First-principles data

Formula, Theory, Work of separation [J/m^2], Minimum distance across the interface d_min [Å], Interface dipole barrier [eV]
P63mc AlN(11-20) on P-43m Cu3NbS4(110), r2SCAN+rVV10, 0.90, 1.91, -0.23
RbSmSe2(0001) deposited on SrF2(111), r2SCAN+rVV10, 0.21, 3.11, -0.27